Calculated properties

alpha-alumina [R-3c], Co replacing Al (CoAl), charge -2, spin 1, about C3 symmetry, nucleus: Al with 6 O at 1.77 to 2.02 Å, 3.18 Å from the atom with the most spin, mean of 3 alike / HSE06 (remark: the isotropic part lacks core polarization) / principal ²⁷Al hyperfine coupling of smallest magnitude 0.58 MHz / aluminum-27 A-tensor principal value ranked second by magnitude -1.23 MHz / largest-magnitude principal value of the ²⁷Al hyperfine tensor -1.33 MHz
wurtzite AlN [P63mc], Li on Al's site, charge -1, spin 1/2, about C3v symmetry, nucleus: Al with 4 N at 1.89 to 1.91 Å, 2.83 Å from the atom with the most spin / HSE06 (remark: the isotropic part lacks core polarization) / principal ²⁷Al hyperfine coupling of smallest magnitude 5.02 MHz / aluminum-27 A-tensor principal value ranked second by magnitude 5.02 MHz / largest-magnitude principal value of the ²⁷Al hyperfine tensor 6.16 MHz